r2SCAN+rVV10 predicts that a free-standing ZrO₂ slab (parent phase: monoclinic P21/c, orientation: (001), cation layers: 6) (2 × 1 lateral supercell, no passivation, Sc_Zr ×2 and V_O ×1 per 54 Å² cell, dopants in the outermost cation plane) (remark: not checked against measurements) has a mean effective coordination number (ECoN) of Sc of 4.05, a ⟨d_bond⟩ of Sc of 1.999 angstrom, a mean QTAIM charge of Sc of 2.04 e, a smallest scandium–scandium spacing of 3.78 angstrom, a nearest oxygen vacancy–scandium distance of 2.32 angstrom and a bond-vector change averaged over bonds far from the dopants of 0.02 angstrom.